Computed values

crystal; symmetry; system; theory; remark; ionization energy [eV]
Bi₂SSeTe; R3m, rhombohedral; 2D sheet, 3 layers; r²SCAN; doubtful; 6.00
(111) antifluorite dimagnesium germanide surface; -; 18.4 Å film; SCAN; -; 3.31
(100) In₂GaAs₃ surface; I4̄m2, tetragonal; 6.2 Å film; PBEsol+D3; -; 4.84
Zn3SSe2; Cmc21; (100) surface, 5.9 Å film; r²SCAN; -; 6.35
(100) Pb₄TeSSe₂ surface; I4/mmm, tetragonal; 6.2 Å film; GGA-PBEsol; -; 4.28
(100) β-gallia surface; -; 18.2 Å film; GGA-PBE; -; 7.02
Bi₂Sb₂Se₃Te₃; -; V(Te)⁰ defect (next to 3 Sb) in a sheet, 20-atom cell; GGA-PBE; doubtful; 4.87
As₂Se₃ (arsenic(III) selenide); C2/m, monoclinic; 2D sheet, 1 layer; HSE; -; 5.55
WMoTe₄; Cm, monoclinic; 2D sheet, 4 layers; r²SCAN; doubtful; 4.95
GaAlTe₂; P3m1, trigonal; 2D sheet, 1 layer; HSE06@PBE; doubtful; 5.87
(101̄0) PbZnSSe surface; P6₃mc, hexagonal; 6.8 Å film; r²SCAN; -; 5.59
(110) 3C-carborundum surface; -; 12.4 Å film, hydrogen-capped; GGA-PBE; -; 5.06
(112̄0) Al₂AsSb surface; R3m, rhombohedral; 8.5 Å film; SCAN; -; 5.29
(010) ScIn₂Cu₃O₆ surface; C2/m, monoclinic; 9.8 Å film; r²SCAN; -; 4.36
(112̄0) Mg₂SSe surface; R3m, rhombohedral; 10.3 Å film; HSE; -; 6.80
Si2GeSn; R3m; (11-20) surface, 8.3 Å film, hydrogen-capped; GGA-PBE; -; 4.61